DFT results

1. amorphous In-Ga-Zn-O (In:Ga:Zn = 1:1:4): r2SCAN (remark: a learned potential made the glass) electronic dielectric constant 4.17, density 5.70 g/cm³
2. O-deficient, Sc-doped monoclinic Hf0.5Zr0.5O2 (P21/c), 6.25% of cation sites holding Sc and 1.56% of O sites empty for charge neutrality, +2% biaxial strain relative to the polar phase's (001) plane, lowest-energy orientation for this phase, one Hf15Zr15Sc2O63 SQS cell: r2SCAN+rVV10 volume per cation site 34.79 Å³, mean in-plane stress (positive if tensile) 0.1 GPa
3. AlCl3 adsorbed on aminated monoclinic HfO2 (001) with surface densities of 3.8 bridging NH2 and 3.8 bridging OH per nm², associative (non-dissociative) adsorption at 0.95 nm⁻²: r2SCAN+rVV10 (remark: not checked against measurements; counts from the monomer, though the vapour can be largely dimers; the surface is metastable, as it has a lower form) adsorption energy (negative if bound) -2.59 eV
4. TiO2 in the anatase structure with Ti-site substitution of 1 C per 8 f.u., fully relaxed, space group P1: PBEsol (remark: not checked against measurements) lowest zone-center optical phonon (24-atom cell, no LO-TO splitting) 56 cm-1, highest zone-center optical phonon (24-atom cell, no LO-TO splitting) 1517 cm-1
5. GaN, complex formed by a Sn atom occupying a Ga lattice site and the H interstitial, charge 0, atom: N with 3 Ga at 1.96 to 1.97 Å and 1 Sn at 2.11 Å, 2.1 Å from the defect: PBEsol ΔSCF on r2SCAN geometries (remark: such values missed their lab check) core-level N 1s binding-energy shift (relative to the perfect crystal) 0.18 eV
6. CHF3 on a Ge(100)-(2×1) slab whose dimer atoms each carry one H, associative (non-dissociative) adsorption at 0.78 nm⁻²: r2SCAN+rVV10 net Bader charge on the adsorbate -0.04 e, vacuum level shift on adsorption 0.01 eV
7. surface of dried amorphous SiO2, with exposed Si atoms under strain and 1.4 free OH per square nanometre, surface O atom (bonded to Si, and to O of the adsorbate; 0.5 Å below the adsorbate-free surface's top heavy atom) beside adsorbed atomic O, coverage 0.69 × 10¹⁴ cm⁻²: PBEsol ΔSCF on r2SCAN+rVV10 geometries (remark: its lab check passed, but had no case like this; one small patch, and a learned potential made the glass; the surface is metastable, as it has a lower form; a bond of the surface opens; less sure, as electrons probably drifted into a level that the hole pulls down) core-level O 1s binding energy (from the vacuum level of the adsorbate-free surface, calibrated to one measured line) 539.53 eV, core-level O 1s binding-energy shift (relative to the substrate's own line) 1.35 eV
8. the gas-phase dissociative electron attachment e⁻ + CH2Br → CHBr⁻ + H: PBE0-D3(BJ)//ωB97X-D3(BJ) (remark: not checked against measurements) thermochemical threshold energy at 0 K 2.93 eV